Computed values

r²SCAN predicts that Li3AgCr2O8 in P-4, No. 81 (nonmagnetic calculation) has a cell volume per atom of 13.3 A^3/atom.